Computed values

- KPd<sub>2</sub>Cu<sub>3</sub> in No. 191: r²SCAN magnetization M 0.00 μ_B/atom